Simulation summary

We ran Stillinger-Weber (force field) on a two-dimensional structure of W₂Se₃S (under an in-plane biaxial strain of +1%) and found that its lowest optical phonon at the zone centre (negative if imaginary) is 119.3 cm⁻¹.